First-principles data

We ran Stillinger-Weber (force field) on zincblende mercury telluride (-0.5% axial strain in the [110] direction) and found that its strain energy Es is 0.108 meV per atom and its applied uniaxial stress (σ > 0 for tension) is -0.204 GPa. When Na₂LiSe₃ in Cm is calculated with evGW@r2SCAN, the calculated band gap Eg is 3.16 eV. When MgPbSn₄Se₃S₃ in P2/m is calculated with AM05, the calculated band gap Eg is 0.00 eV. We ran LDA on CaAg₂Se₂ in P3̄m1 (same cell size and shape as CaAg₂Te₂) and found that its calculated band gap Eg is 0.21 eV.